Simulation summary

| Crystal | Symmetry | Functional | Result |
|---|---|---|---|
| Ni2ZrCaAs2 | P63/mmc | r²SCAN | states at the Fermi level per eV per atom of its element (Ca 3d) 0.22; states at the Fermi level per eV per atom of its element (Zr 4d) 0.71; states at the Fermi level per eV per atom of its element (Ni 3d) 0.33; states at the Fermi level per eV per atom of its element (As 4s) 0.005; states at the Fermi level per eV per atom of its element (As 4p) 0.14 |
| Rh2Pt3 | I4/mmm | r²SCAN | calculated band gap 0.0 eV |
| CrAsS | Pca21 | r²SCAN | volume 18 Å³/atom |
| Zn3Ca4F14 | P-62m | r²SCAN | field gradient Vzz (Zn) 7.77 ×10²¹ V/m²; field gradient's asymmetry (Zn) 0.12; quadrupole coupling size (Zn) 22.9 MHz; highest NQR line (Zn) 6.86 MHz |
| ScY3C2Te2 | P3m1 | r²SCAN | electrons per atom (filled shells, Te 5p) 4.6; band centre from the Fermi level (filled shells, Te 5p) -3.13 eV |
| Gd3Pt4 | R-3 | r²SCAN | states at Fermi level with spin-orbit coupling 0.39 per eV per atom |
| Ni9Mg2Y | R-3m | r²SCAN | nearest neighbours (Ni–Ni) 2.38 Å; nearest neighbours (Mg–Ni) 2.78 Å; nearest neighbours (Y–Ni) 2.78 Å |
| Rb2KCrOF5 | Fmm2 | r2SCAN+U | electron mass (along a) 8.7 m_e; electron mass (along b) 11 m_e; electron mass (along c) 12 m_e |
| Rh3LaGeB | Cmcm | r²SCAN | mean interband ε2 from 800 to 2500 nm 25 |
| PuPbAg2Cl8 | P-1 | r2SCAN+U | formation energy -1.4 eV/atom |
| Rh2Fe3 | P4/mmm | r²SCAN | reflectance (450 nm) 60 %; reflectance (550 nm) 57 %; reflectance (633 nm) 56 %; reflectance (650 nm) 55 % |
| Cu2MgGaS4 | I-42m | r²SCAN | formation energy -0.8 eV/atom |
| Sn3Pt4Sr2Sb | P-4m2 | r²SCAN | permittivity at 633 nm (ε1) -9.3; permittivity at 633 nm (ε2) 15 |
| B8O | C2/m | r²SCAN | mean electron effective mass 0.64 m_e |
| PtZnIn4 | P4/mmm | r²SCAN | states at the Fermi level 0.34 per eV per atom |
| α-BeH2 | - | r²SCAN | gap slope with pressure -73.8 meV/GPa; calculated gap slope with log volume 1.91 eV; calculated least direct gap slope with log volume 1.91 eV; hydrostatic bulk modulus 25.8 GPa |